Simulation summary

We ran vdW-DF-C09 on O₈RhSSe (Cm, no. 8) and found that its largest spin moment on one atom is 0.502 μB.
We ran DFT (PBEsol) on Ba₆Ni₅O₁₅ (R32, no. 155) (at 6 GPa) and found that its largest spin moment on one atom is 1.467 μB.
We ran DFT (r2SCAN) on Au2Co2TeO6 (C2/m) (on the lattice of Ag2Co2TeO6) and found that its largest spin moment on one atom is 2.665 μB.
When BiF₈NaNi₂ (I422, no. 97) is calculated with DFT (r2SCAN), the largest spin moment on one atom is 1.770 μB.
We ran DFT (PBEsol) on NiO₃Sc (Pnma, no. 62) (spins alternating (110) planes) and found that its largest spin moment on one atom is 0.002 μB and its energy relative to the ferromagnetic start is 21.06 meV per Ni atom.
When Cu₂F₈SbSr (P-1, no. 2) is calculated with DFT (r2SCAN), the largest spin moment on one atom is 0.430 μB.
We ran DFT (r2SCAN) on AgCoF₄ (Cmmm, no. 65) and found that its largest spin moment on one atom is 2.966 μB.
We ran PBEsol+SOC on americium(III) oxychloride (AmOCl) (P4/nmm, no. 129) and found that its largest spin moment on one atom is 5.645 μB and its largest orbital moment on one atom, in size is 1.510 μB.
When IrF4 (Fdd2) (at 2.5 GPa) is calculated with hybrid DFT (HSE06), the largest spin moment on one atom is 0.737 μB.
We ran DFT (PBEsol) on Cu₂Yb (Fd-3m, no. 227) (on the lattice of YbPt2) (remark: 4f moments left out) and found that its largest spin moment on one atom is 0.000 μB.
When FeHf₂N (P6₃/mmc, no. 194) is calculated with HSE12s, the largest spin moment on one atom is 2.568 μB.
We ran DFT (r2SCAN) on Cs2CaMn2Te4 (C2/m) (remark: not the ground state) and found that its largest spin moment on one atom is 4.396 μB.
We ran r²SCAN+D3(BJ) on S₈TiVZr₂ (P-3m1, no. 164) and found that its largest spin moment on one atom is 1.309 μB.
We ran hybrid DFT (HSE06) on molybdenum(IV) oxide (MoO₂) (Pa-3, no. 205) (+1.2% shear strain between [001] and [110]) and found that its largest spin moment on one atom is 1.983 μB.
We ran HSE12 on Br₁₀Cl₂Cs₃Ir₂Rb (Pmm2, no. 25) and found that its largest spin moment on one atom is 0.769 μB.
When AgNiI4 (C2) (+1.5% shear strain between [010] and [100]) is calculated with DFT (r2SCAN), the largest spin moment on one atom is 1.385 μB.
We ran hybrid DFT (HSE06) on Ge₄MnS₅ (I4, no. 79) (spins alternating (101) planes) and found that its largest spin moment on one atom is 4.462 μB.
We ran TM on CrH₆Na₃ (C2/m, no. 12) (-1.5% biaxial strain in the (001) plane) and found that its largest spin moment on one atom is 0.955 μB.
When BaCrS₂ (P4/nmm, no. 129) is calculated with HSE12s, the largest spin moment on one atom is 3.611 μB.
We ran AM05+U on PbVO3 (P21/m) and found that its largest spin moment on one atom is 1.056 μB.
When spinel cobalt ferrite (Fd-3m, no. 227) (at 1.5 GPa) is calculated with DFT (r2SCAN), the largest spin moment on one atom is 4.130 μB.
When C₁₆H₂₈CuN₂O₂ (C2/c, no. 15) is calculated with Hartree-Fock, the largest spin moment on one atom is 0.930 μB.
We ran LDA+SOC on oxygen (O) (P4₂/mnm, no. 136) (at 4 GPa) and found that its largest spin moment on one atom is 0.799 μB and its largest orbital moment on one atom, in size is 0.001 μB.
We ran TASK on AlGdH₆ (R-3m, no. 166) (on the lattice of PrAlH6) and found that its largest spin moment on one atom is 6.758 μB.